Simulation summary

Within r2SCAN meta-GGA, SrCd(TeO3)2 (space group P1) is found to have an electronic part of the relative permittivity at the r²SCAN level of 4.02.
Within HSE06 hybrid DFT, γ′-gallium(II) selenide is found to have a calculated energy gap of 1.7 eV. In the lab, GaSe (layered) shows a band gap of 2.05 eV.
B1 quicklime was studied in HSE06 hybrid DFT, where its total magnetic moment per atom equals 0.0 μ_B/atom.
Ti2TcB4 (space group Imm2) was studied in r2SCAN meta-GGA, where its volume per atom equals 9 Å^3/atom.